1. Ca2Ni3PtP4 (P-4m2, tetragonal): r²SCAN CIELAB lightness 77, CIELAB a* (+ red, − green) 1, color parameter b* 17, CIE 1976 a,b chroma 17
2. NdNiGe3 (Cmmm, orthorhombic): r²SCAN CIELAB lightness 78, CIELAB a* (+ red, − green) 0.00, color parameter b* 4, CIE 1976 a,b chroma 4
3. PdHf3S6 (R-3, rhombohedral): r²SCAN CIELAB lightness 59, CIELAB a* (+ red, − green) 7, color parameter b* -4, CIE 1976 a,b chroma 8
4. ordered Cu2In0.5Al0.5 (F-43m, cubic): r²SCAN CIELAB lightness 89, CIELAB a* (+ red, − green) 1, color parameter b* 3, CIE 1976 a,b chroma 3
5. Hf2S3 (R-3): r²SCAN CIELAB lightness 58, CIELAB a* (+ red, − green) 24, color parameter b* 19, CIE 1976 a,b chroma 31
6. TaNb2C2 (R-3m, rhombohedral): r²SCAN CIELAB lightness 78, CIELAB a* (+ red, − green) -1, color parameter b* 4, CIE 1976 a,b chroma 4
7. Ca4PdPt (P4/mmm): r²SCAN CIELAB lightness 88, CIELAB a* (+ red, − green) -11, color parameter b* 19, CIE 1976 a,b chroma 22
8. BaMg2 (P63/mmc): r²SCAN CIELAB lightness 82, CIELAB a* (+ red, − green) 3, color parameter b* 2, CIE 1976 a,b chroma 3
9. ordered IrIn0.5Al0.5 (P4/mmm, tetragonal): r²SCAN CIELAB lightness 72, CIELAB a* (+ red, − green) 3, color parameter b* 5, CIE 1976 a,b chroma 6
10. Re3Pd (P63/mmc, hexagonal): r²SCAN CIELAB lightness 82, CIELAB a* (+ red, − green) -3, color parameter b* 0.00, CIE 1976 a,b chroma 3
11. VW (Pm-3m, cubic): r²SCAN CIELAB lightness 80, CIELAB a* (+ red, − green) 0.00, color parameter b* 1, CIE 1976 a,b chroma 1
12. BaMg2PtGa (P4/mmm): r²SCAN CIELAB lightness 75, CIELAB a* (+ red, − green) -1, color parameter b* -3, CIE 1976 a,b chroma 3
13. MgSnN (C2/m): r2SCAN+rVV10 CIELAB lightness 78, CIELAB a* (+ red, − green) -2, color parameter b* 7, CIE 1976 a,b chroma 7
14. Zn8Al (I4/mmm, tetragonal): r²SCAN CIELAB lightness 91, CIELAB a* (+ red, − green) 0.00, color parameter b* -3, CIE 1976 a,b chroma 3
15. Ti3RhP2 (P-4m2, tetragonal): r²SCAN CIELAB lightness 80, CIELAB a* (+ red, − green) -2, color parameter b* 4, CIE 1976 a,b chroma 4
16. MgGaTe3 (P21/m, monoclinic): r2SCAN+rVV10 CIELAB lightness 64, CIELAB a* (+ red, − green) 5, color parameter b* 10, CIE 1976 a,b chroma 12